Simulation summary

Task: estimate the r2SCAN meta-GGA result for an O atom (bonded to 3 In and 1 Zn; 3.84 Å from the defect) at interstitial H (charge -1; as H on metal; nearest metals In at 1.8 Å, In at 2.9 Å, Zn at 3.3 Å, In at 3.4 Å and Zn at 3.5 Å) in amorphous InGaZnO4 of low density (5.24 g/cm³) (remark: such values missed their lab check; a learned potential made the glass; usually not the lowest form at this charge).
Answer: C_Q(¹⁷O) -2.76 MHz and EFG asymmetry parameter η 0.61

Task: estimate the LAK on r2SCAN geometries result for an O atom (bonded to 4 In; 3.30 Å from the defect) at an O vacancy (charge 0; the missing O was bonded to 1 In and 3 Zn; nearest metals In at 1.5 Å, Zn at 1.7 Å, Zn at 2.4 Å, Zn at 2.4 Å and In at 3.4 Å) in amorphous In-Zn oxide (In:Zn = 1:1) (remark: such values missed their lab check; a learned potential made the glass).
Answer: C_Q(¹⁷O) -1.89 MHz

Q: What does HSE06 on r2SCAN geometries give for an O atom (bonded to 3 In and 1 Zn; 2.91 Å from the defect) at interstitial H (charge +1; as a hydroxyl; nearest metals Zn at 2.4 Å, Zn at 2.5 Å, Ga at 2.6 Å, In at 2.7 Å and In at 2.8 Å) in amorphous In-Ga-Zn oxide (In:Ga:Zn = 4:2:3) (remark: such values missed their lab check; a learned potential made the glass; the sign means little, as η is near 1)?
A: The C_Q(¹⁷O) is -0.79 MHz.

Q: What does HSE06 on r2SCAN geometries give for an O atom (bonded to 1 In and 3 Zn; to 1 In and 2 Zn without the defect; 2.84 Å from the defect) at interstitial H (charge -1; as a hydroxyl; nearest metals Zn at 2.5 Å, Zn at 2.6 Å, In at 2.7 Å, Ga at 3.0 Å and Zn at 3.0 Å) in non-crystalline In–Ga–Zn oxide with [In]:[Ga]:[Zn] = 1:3:6 (remark: such values missed their lab check; a learned potential made the glass; it may ionize in a larger cell; metals trap two of the electrons, and in HSE06 such forms are almost never as stable as charge +1; includes a lasting rearrangement of the glass)?
A: The C_Q(¹⁷O) is 4.55 MHz.